With DFT (PBEsol), we obtain for (Li, Ta)-codoped w-GaN with Li on 16.7% and Ta on 16.7% of cation sites (fully relaxed, single Ga32Li8Ta8N48 SQS) (remark: the same calculation in r2SCAN+rVV10 missed its lab check; the gap is narrow, which makes responses unsure) a basal-plane high-frequency permittivity ε_∞,11, 3 ∥ c of 7.03 and an out-of-plane optical dielectric constant (parallel to c) of 7.56.